Computed values

C15 ScAl$_2$, Ge$_\text{Al}$, substituted fraction x = 1/16
functional: GGA-PBEsol
DOS within ~0.4 eV of E$_F$: 0.512 states/eV per atom

trigonal Zr$_3$IrCoNiAl$_3$ (space group P3, No. 143)
functional: r²SCAN
DOS within ~0.4 eV of E$_F$: 0.511 states/eV per atom

tetragonal LaMn$_2$Al$_2$C (space group P4/mmm, No. 123)
functional: HISS
DOS within ~0.4 eV of E$_F$: 0.274 states/eV per atom
spin polarisation in the vicinity of the Fermi level: -1.52 %
max. atomic spin moment m$_s$: 3.172 μ_B

tetragonal Y$_2$Pt$_3$ZnGa$_4$ (space group P$\bar{4}$m2, No. 115), v$_\text{Ga}^{0}$ (site 3 of 3), 30 atoms per supercell
functional: GGA-PBEsol
DOS within ~0.4 eV of E$_F$: 0.507 states/eV per atom

hexagonal Nb$_2$CN (space group P$\bar{6}$m2, No. 187), O$_\text{N}$ (site 2 of 2), substituted fraction x = 1/12
functional: GGA-PBEsol
DOS within ~0.4 eV of E$_F$: 0.448 states/eV per atom

BaRuV2O8 (space group P-3m1)
functional: rMS-RPBEl
DOS within ~0.4 eV of E$_F$: 0.222 states/eV per atom
spin polarisation in the vicinity of the Fermi level: -86.90 %
max. atomic spin moment m$_s$: 1.373 μ_B

LaMn12 (space group I4/mmm), Mo substituting for Mn (14-fold site), 8.33% Mo
functional: GGA-PBEsol
remark: doubtful
DOS within ~0.4 eV of E$_F$: 1.321 states/eV per atom
spin polarisation in the vicinity of the Fermi level: -3.93 %
net μ$_{spin}$ per cell: 3.004 μ_B
max. atomic spin moment m$_s$: 1.263 μ_B

orthorhombic La$_2$Pt$_4$InSi$_3$ (space group C222, No. 21)
functional: r²SCAN
DOS within ~0.4 eV of E$_F$: 0.488 states/eV per atom

orthorhombic Ti$_3$PdAl$_2$ (space group Cmmm, No. 65)
functional: r²SCAN+SOC
DOS within ~0.4 eV of E$_F$: 0.934 states/eV per atom

trigonal TiMo$_3$Si$_2$C$_6$ (space group P3m1, No. 156)
functional: HSE
DOS within ~0.4 eV of E$_F$: 0.303 states/eV per atom

rhombohedral TiTaV$_2$O$_6$ (space group R3, No. 146), Mo$_\text{V}$ (site 1 of 2), substituted fraction x = 1/8
functional: GGA-PBEsol
DOS within ~0.4 eV of E$_F$: 0.488 states/eV per atom
spin polarisation in the vicinity of the Fermi level: 27.24 %
net μ$_{spin}$ per cell: 13.5 μ_B
max. atomic spin moment m$_s$: 1.432 μ_B

monoclinic CoPd$_3$Si$_4$ (space group Pm, No. 6), Bi$_\text{Si}$ (site 4 of 4), substituted fraction x = 1/16
functional: LDA
DOS within ~0.4 eV of E$_F$: 0.300 states/eV per atom

trigonal CoNiW$_2$P$_4$ (space group P$\bar{3}$m1, No. 164), Ni$_\text{Co}^{0}$, 32 atoms per supercell
functional: HISS
DOS within ~0.4 eV of E$_F$: 0.212 states/eV per atom

Hf$_2$Zr$_2$S$_5$Te$_3$, As$_\text{S}$ (site 3 of 5) in a sheet, substituted fraction x = 1/15
functional: GGA-PBEsol
DOS within ~0.4 eV of E$_F$: 0.175 states/eV per atom

hexagonal TaRuCo (space group P6$_3$/mmc, No. 194), v$_\text{Co}^{0}$, 36 atoms per supercell
functional: r²SCAN
DOS within ~0.4 eV of E$_F$: 0.637 states/eV per atom

rhombohedral Mg$_2$Au$_4$CuSn (space group R$\bar{3}$m, No. 166)
functional: r²SCAN
DOS within ~0.4 eV of E$_F$: 0.275 states/eV per atom

trigonal BaMoSbO$_6$ (space group P312, No. 149)
functional: HSE12
DOS within ~0.4 eV of E$_F$: 0.191 states/eV per atom

rhombohedral Y$_8$SiBi$_3$Te$_4$ (space group R$\bar{3}$m, No. 166)
functional: MS-PBEl
DOS within ~0.4 eV of E$_F$: 0.349 states/eV per atom

YZnGa2 (space group P4/mmm), neutral Zn vacancy, 32-atom cell
functional: v2-sregTM
DOS within ~0.4 eV of E$_F$: 0.389 states/eV per atom

orthorhombic La$_2$Pd$_4$InAl$_3$ (space group C222, No. 21), v$_\text{Al}^{0}$ (5-fold site), 30 atoms per supercell
functional: HSE
DOS within ~0.4 eV of E$_F$: 0.505 states/eV per atom

orthorhombic Y$_3$Ru$_2$Al$_9$ (space group Immm, No. 71)
functional: r²SCAN
DOS within ~0.4 eV of E$_F$: 0.381 states/eV per atom

Sc4BiTeS2 (space group Pmmm)
functional: LDA
DOS within ~0.4 eV of E$_F$: 0.643 states/eV per atom

tetragonal NiIn$_3$ (space group P4$_2$/mnm, No. 136), Cd$_\text{In}$ (6-fold site), substituted fraction x = 1/24
functional: r²SCAN+SOC
DOS within ~0.4 eV of E$_F$: 0.449 states/eV per atom

W (space group Pm-3n), Ti substituting for W (14-fold site), 6.25% Ti
functional: GGA-PBEsol
DOS within ~0.4 eV of E$_F$: 0.512 states/eV per atom

hexagonal Zr$_5$CuSb$_3$ (space group P6$_3$/mcm, No. 193), Li$_\text{Cu}$, substituted fraction x = 1/4
functional: r²SCAN
DOS within ~0.4 eV of E$_F$: 0.572 states/eV per atom

tetragonal ordered Nb$_2$W$_{2.5}$Mo$_{0.5}$ (space group P4/mmm, No. 123), Ta$_\text{Nb}$ (site 1 of 2), 25% Ta-doped
functional: LDA (VWN)
DOS within ~0.4 eV of E$_F$: 0.580 states/eV per atom

tetragonal Pd$_5$AgP (space group P4/mmm, No. 123), Pt$_\text{Ag}$, substituted fraction x = 1/4
functional: HSE
DOS within ~0.4 eV of E$_F$: 0.365 states/eV per atom

tetragonal ordered Ba$_{0.5}$Sr$_{0.25}$Ca$_{0.25}$ (space group P4mm, No. 99)
functional: HSE
DOS within ~0.4 eV of E$_F$: 1.111 states/eV per atom

ZrPtSe2Te2 (space group P-3m1), neutral H interstitial, 24-atom cell
functional: rev-vdW-DF2
DOS within ~0.4 eV of E$_F$: 0.246 states/eV per atom

hexagonal Mg$_2$Ni$_3$In (space group P6$_3$/mmc, No. 194)
functional: r²SCAN+rVV10
DOS within ~0.4 eV of E$_F$: 0.653 states/eV per atom

tetragonal BaAg$_2$Al$_2$ (space group P4/nmm, No. 129), O$_\text{i}^{0}$, 30 atoms per supercell
functional: vdW-DF-C09
DOS within ~0.4 eV of E$_F$: 0.504 states/eV per atom

Ti2CSb (space group R-3m), neutral O interstitial, 28-atom cell
functional: HSE
DOS within ~0.4 eV of E$_F$: 0.539 states/eV per atom